cubic MnAl [Pm-3m], arsenic dopant on a manganese site (AsMn), 1 in 16 | HSE06 | electronic density of states near the Fermi level (within about 0.4 eV) 0.355 states/eV per atom | spin polarization near the Fermi level -46.45 % | total magnetic moment per cell 54.48 μ_B | maximum local spin moment 4.003 μ_B
hexagonal Zr2NiAsP [P63/mmc], neutral phosphorus antisite on the arsenic site (PAs), 30-atom cell | r²SCAN+rVV10 | electronic density of states near the Fermi level (within about 0.4 eV) 0.255 states/eV per atom
alpha-SnO [P4/nmm], silicon dopant on a tin site (SiSn), 1 in 16 | optB88-vdW | electronic density of states near the Fermi level (within about 0.4 eV) 0.082 states/eV per atom
cubic MgHfPd2 [Fm-3m], manganese dopant on a hafnium site (MnHf), 1 in 8 | r²SCAN+rVV10 | electronic density of states near the Fermi level (within about 0.4 eV) 0.540 states/eV per atom | spin polarization near the Fermi level -2.04 % | total magnetic moment per cell 4.215 μ_B | maximum local spin moment 4.350 μ_B
monoclinic HfZrIr6Ge8 [Cm] | SCAN+rVV10 | electronic density of states near the Fermi level (within about 0.4 eV) 0.432 states/eV per atom
tetragonal MoPd2 [I4/mmm], indium dopant on a palladium site (InPd), 1 in 18 | r2SCAN | electronic density of states near the Fermi level (within about 0.4 eV) 0.726 states/eV per atom
hexagonal Mo4AlGeC2 [P-6m2] | r2SCAN | electronic density of states near the Fermi level (within about 0.4 eV) 0.566 states/eV per atom
cubic RuCu3Al8 [Pm-3m] | r2SCAN | electronic density of states near the Fermi level (within about 0.4 eV) 0.367 states/eV per atom